[transition-state theory on rev-vdW-DF2//r2SCAN+rVV10] clean (110) facet of Mo, reaction Hf(NMe2)4 → C8H23HfN4* + H* (by C-H scission; Hf(NMe2)4 = tetrakis(dimethylamido)hafnium) at a full inhibitor layer of butanal (bound by butanal → C4H7O* + ½ H2; 5.9 per nm²), 1.54 nm² cell, gas at 10 Pa (remark: not checked against measurements; a higher saddle may lie on the way; with estimated vibrations): activation energy for reaction out of the adsorbed state from the Arrhenius equation at 250 °C = 3.13 eV, log10 of the rate constant from the adsorbed state in s⁻¹ at 250 °C = -21.1, log10 of the fraction of impinging molecules that react at 250 °C = -36.3
[transition-state theory on rev-vdW-DF2//r2SCAN+rVV10] clean (110) facet of W, reaction HfCl4 → HfCl3* + Cl* at a full inhibitor layer of thiophene (bound by thiophene → C4H4S*; 2.7 per nm²), 1.48 nm² cell, gas at 10 Pa (remark: not checked against measurements; from a constrained structure, not a true saddle; with estimated vibrations): activation energy for reaction out of the adsorbed state from the Arrhenius equation at 250 °C = 0.32 eV, log10 of the rate constant from the adsorbed state in s⁻¹ at 250 °C = 10.0, log10 of the back-reaction rate constant in s⁻¹ at 250 °C = 11.6, base-10 logarithm of the per-site forward rate in s⁻¹ at 250 °C, assuming no reverse reaction = 1.5